Calculated properties

When an O DB back-bonded to one Si near SiO2/Si(001), structure model 3 (5.3 Å into the amorphous SiO2 from interface 1, total charge 0, reaction: O-H + H′2 → O-H′ + HH′) is calculated with r2SCAN + harmonic transition-state theory (remark: one path at one site in one model; the products have a lower arrangement; only H's modes are counted; no tunnelling; the same calculation in HSE06 missed its lab check), the reverse H/D kinetic isotope effect at 125 °C is 3.0 and the reverse H/D kinetic isotope effect at 400 °C is 2.5.